When orthorhombic Cr2VSi6 in C222, #21 is calculated with r²SCAN, the elongation of the equilibrium shape is 1.06, the flatness of the equilibrium shape is 1.03, the mean surface energy of the equilibrium shape is 2.02 J/m², the formation energy of a 5 nm particle is -0.119 eV per atom and the sphericity of the equilibrium shape is 0.95. We ran r²SCAN on Sr2GeN2 in Cmce and found that its elongation of the equilibrium shape is 1.08, its flatness of the equilibrium shape is 1.31, its share of the equilibrium shape on its main form of face is 39 %, its mean surface energy of the equilibrium shape is 0.60 J/m², its formation energy of a 5 nm particle is -0.707 eV per atom and its sphericity of the equilibrium shape is 0.80. We ran r2SCAN+rVV10 on CsSbTeO6 in Imma and found that its elongation of the equilibrium shape is 1.04, its flatness of the equilibrium shape is 1.02, its share of the equilibrium shape on its main form of face is 39 %, its mean surface energy of the equilibrium shape is 1.19 J/m² and its formation energy of a 5 nm particle is -1.459 eV per atom. We ran r²SCAN on orthorhombic CoZrSi3 in Cmmm, #65 and found that its elongation of the equilibrium shape is 1.19, its flatness of the equilibrium shape is 1.03, its share of the equilibrium shape on its main form of face is 52 %, its mean surface energy of the equilibrium shape is 1.852 J/m², its formation energy of a 5 nm particle is -0.394 eV per atom and its sphericity of the equilibrium shape is 0.93. When orthorhombic Sn4Mg4Ca3 in Immm, #71 is calculated with r2SCAN+rVV10, the elongation of the equilibrium shape is 1, the flatness of the equilibrium shape is 1.132, the share of the equilibrium shape on its main form of face is 22 %, the mean surface energy of the equilibrium shape is 0.83 J/m², the formation energy of a 5 nm particle is -0.400 eV per atom and the sphericity of the equilibrium shape is 0.95. We ran r²SCAN on BaZn(SeO3)2 in P21/c (remark: with most of the surface rearranged) and found that its elongation of the equilibrium shape is 1.1, its flatness of the equilibrium shape is 1.04, its share of the equilibrium shape on its main form of face is 34 %, its mean surface energy of the equilibrium shape is 0.41 J/m², its formation energy of a 5 nm particle is -1.575 eV per atom and its sphericity of the equilibrium shape is 0.907. We ran r2SCAN+rVV10 on orthorhombic PtCuAsSe2 in Cmc2_1, #36 and found that its elongation of the equilibrium shape is 1.1, its flatness of the equilibrium shape is 1.41, its share of the equilibrium shape on its main form of face is 32 %, its mean surface energy of the equilibrium shape is 0.84 J/m², its formation energy of a 5 nm particle is -0.272 eV per atom and its sphericity of the equilibrium shape is 0.90. When Y7Pt3 in P63mc is calculated with r²SCAN, the elongation of the equilibrium shape is 1, the flatness of the equilibrium shape is 1.009, the share of the equilibrium shape on its main form of face is 28 %, the mean surface energy of the equilibrium shape is 1.10 J/m², the formation energy of a 5 nm particle is -0.658 eV per atom and the sphericity of the equilibrium shape is 0.98. We ran r²SCAN on X1-La2SiO5 and found that its elongation of the equilibrium shape is 1.1, its flatness of the equilibrium shape is 1.119, its share of the equilibrium shape on its main form of face is 25 %, its mean surface energy of the equilibrium shape is 0.91 J/m², its formation energy of a 5 nm particle is -3.494 eV per atom and its sphericity of the equilibrium shape is 0.91. When monoclinic Zn3Ni4Zr2 in C2/m, #12 is calculated with r²SCAN, the elongation of the equilibrium shape is 1.01, the flatness of the equilibrium shape is 1.06, the share of the equilibrium shape on its main form of face is 18 %, the mean surface energy of the equilibrium shape is 1.83 J/m², the formation energy of a 5 nm particle is -0.187 eV per atom and the sphericity of the equilibrium shape is 0.96. When hexagonal AlY4N3 in P6_3/mmc, #194 is calculated with r²SCAN, the elongation of the equilibrium shape is 1.09, the flatness of the equilibrium shape is 1, the mean surface energy of the equilibrium shape is 1.48 J/m², the formation energy of a 5 nm particle is -1.311 eV per atom and the sphericity of the equilibrium shape is 0.95. We ran r2SCAN+rVV10 on Sr2Mg2P3 in C2/m and found that its elongation of the equilibrium shape is 1.01, its flatness of the equilibrium shape is 1.107, its share of the equilibrium shape on its main form of face is 30 %, its mean surface energy of the equilibrium shape is 0.85 J/m², its formation energy of a 5 nm particle is -0.990 eV per atom and its sphericity of the equilibrium shape is 0.90. When hexagonal GaY3N2 in P6_3/mmc, #194 is calculated with r²SCAN, the elongation of the equilibrium shape is 1.52, the flatness of the equilibrium shape is 1, the share of the equilibrium shape on its main form of face is 54 %, the mean surface energy of the equilibrium shape is 1.252 J/m², the formation energy of a 5 nm particle is -1.260 eV per atom and the sphericity of the equilibrium shape is 0.92. We ran r2SCAN+rVV10 on hexagonal YRbTe2 in P6_3/mmc, #194 and found that its elongation of the equilibrium shape is 1.1, its flatness of the equilibrium shape is 1, its share of the equilibrium shape on its main form of face is 46 %, its mean surface energy of the equilibrium shape is 0.50 J/m², its formation energy of a 5 nm particle is -1.511 eV per atom and its sphericity of the equilibrium shape is 0.94. When Y6RuO12 in R-3 is calculated with r²SCAN, the elongation of the equilibrium shape is 1, the flatness of the equilibrium shape is 1.07, the share of the equilibrium shape on its main form of face is 72 %, the mean surface energy of the equilibrium shape is 0.891 J/m², the formation energy of a 5 nm particle is -3.172 eV per atom and the sphericity of the equilibrium shape is 0.84. We ran r²SCAN on Ruddlesden–Popper Ru3Sr4O10 in Cmce, #64 and found that its elongation of the equilibrium shape is 1, its flatness of the equilibrium shape is 1.514, its share of the equilibrium shape on its main form of face is 45 %, its mean surface energy of the equilibrium shape is 1.00 J/m², its formation energy of a 5 nm particle is -2.068 eV per atom and its sphericity of the equilibrium shape is 0.85. We ran r2SCAN+rVV10 on Pd3Au4 in Immm and found that its elongation of the equilibrium shape is 1.04, its flatness of the equilibrium shape is 1, its mean surface energy of the equilibrium shape is 1.626 J/m², its formation energy of a 5 nm particle is 0.107 eV per atom and its sphericity of the equilibrium shape is 0.93. When AgHg2AlTe4 in I-42m is calculated with r2SCAN+rVV10, the elongation of the equilibrium shape is 1, the flatness of the equilibrium shape is 1.32, the share of the equilibrium shape on its main form of face is 49 %, the mean surface energy of the equilibrium shape is 0.31 J/m², the formation energy of a 5 nm particle is -0.194 eV per atom and the sphericity of the equilibrium shape is 0.90. We ran r2SCAN+rVV10 on NaZn2InTe4 in I-42m and found that its elongation of the equilibrium shape is 1.03, its flatness of the equilibrium shape is 1, its share of the equilibrium shape on its main form of face is 52 %, its mean surface energy of the equilibrium shape is 0.35 J/m², its formation energy of a 5 nm particle is -0.482 eV per atom and its sphericity of the equilibrium shape is 0.93. We ran r²SCAN on tetragonal AlNi6Si in P4/mmm, #123 and found that its elongation of the equilibrium shape is 1, its flatness of the equilibrium shape is 1, its mean surface energy of the equilibrium shape is 2.24 J/m², its formation energy of a 5 nm particle is -0.239 eV per atom and its sphericity of the equilibrium shape is 0.93. We ran r²SCAN on rhombohedral Hf4N3 in R3m, #160 and found that its elongation of the equilibrium shape is 1.11, its flatness of the equilibrium shape is 1, its share of the equilibrium shape on its main form of face is 53 %, its mean surface energy of the equilibrium shape is 2.004 J/m², its formation energy of a 5 nm particle is -1.428 eV per atom and its sphericity of the equilibrium shape is 0.92. When hexagonal SrLiP in P6_3/mmc, #194 is calculated with r2SCAN+rVV10, the elongation of the equilibrium shape is 1.24, the flatness of the equilibrium shape is 1, the share of the equilibrium shape on its main form of face is 40 %, the mean surface energy of the equilibrium shape is 0.87 J/m², the formation energy of a 5 nm particle is -1.012 eV per atom and the sphericity of the equilibrium shape is 0.947. We ran r²SCAN on orthorhombic Hf4SiN2 in Cmcm, #63 and found that its elongation of the equilibrium shape is 1.16, its flatness of the equilibrium shape is 1.02, its share of the equilibrium shape on its main form of face is 50 %, its mean surface energy of the equilibrium shape is 1.85 J/m², its formation energy of a 5 nm particle is -1.128 eV per atom and its sphericity of the equilibrium shape is 0.90. When Sc5As2Te in Pnma is calculated with r2SCAN+rVV10, the elongation of the equilibrium shape is 1.08, the flatness of the equilibrium shape is 1.02, the share of the equilibrium shape on its main form of face is 31 %, the mean surface energy of the equilibrium shape is 1.107 J/m², the formation energy of a 5 nm particle is -0.938 eV per atom and the sphericity of the equilibrium shape is 0.96. We ran r²SCAN on hexagonal Ti10Si3As3 in P-62m, #189 and found that its elongation of the equilibrium shape is 1, its flatness of the equilibrium shape is 1.17, its share of the equilibrium shape on its main form of face is 41 %, its mean surface energy of the equilibrium shape is 1.876 J/m², its formation energy of a 5 nm particle is -0.662 eV per atom and its sphericity of the equilibrium shape is 0.95. When tetragonal ZrBaN2 in P4/nmm, #129 is calculated with r²SCAN, the elongation of the equilibrium shape is 1, the flatness of the equilibrium shape is 1.71, the share of the equilibrium shape on its main form of face is 43 %, the mean surface energy of the equilibrium shape is 0.90 J/m², the formation energy of a 5 nm particle is -1.390 eV per atom and the sphericity of the equilibrium shape is 0.857. We ran r²SCAN on monoclinic ZrHf3O in Cm, #8 and found that its elongation of the equilibrium shape is 1.02, its flatness of the equilibrium shape is 1.03, its mean surface energy of the equilibrium shape is 1.924 J/m², its formation energy of a 5 nm particle is -0.859 eV per atom and its sphericity of the equilibrium shape is 0.94. When monoclinic Sc6Te2S3 in C2/m, #12 is calculated with r²SCAN, the elongation of the equilibrium shape is 1.02, the flatness of the equilibrium shape is 1.019, the share of the equilibrium shape on its main form of face is 65 %, the mean surface energy of the equilibrium shape is 0.56 J/m², the formation energy of a 5 nm particle is -1.451 eV per atom and the sphericity of the equilibrium shape is 0.81. When Hg4ZnTeS4 in I-4m2 is calculated with r2SCAN+rVV10, the elongation of the equilibrium shape is 1, the flatness of the equilibrium shape is 1.35, the share of the equilibrium shape on its main form of face is 36 %, the mean surface energy of the equilibrium shape is 0.335 J/m², the formation energy of a 5 nm particle is -0.235 eV per atom and the sphericity of the equilibrium shape is 0.89. We ran r2SCAN+rVV10 on orthorhombic CuNiC4N4 in Cmcm, #63 and found that its elongation of the equilibrium shape is 1.07, its flatness of the equilibrium shape is 3.85, its share of the equilibrium shape on its main form of face is 66 %, its mean surface energy of the equilibrium shape is 0.26 J/m² and its formation energy of a 5 nm particle is 0.426 eV per atom. When orthorhombic AlZr4N2 in Cmcm, #63 is calculated with r2SCAN+rVV10, the elongation of the equilibrium shape is 1.05, the flatness of the equilibrium shape is 1.03, the share of the equilibrium shape on its main form of face is 32.9 %, the mean surface energy of the equilibrium shape is 2.12 J/m², the formation energy of a 5 nm particle is -1.062 eV per atom and the sphericity of the equilibrium shape is 0.93. When SbAs3Te6 in P21/m is calculated with r2SCAN+rVV10, the elongation of the equilibrium shape is 1.45, the flatness of the equilibrium shape is 1.46, the share of the equilibrium shape on its main form of face is 31 %, the mean surface energy of the equilibrium shape is 0.27 J/m², the formation energy of a 5 nm particle is 0.067 eV per atom and the sphericity of the equilibrium shape is 0.86.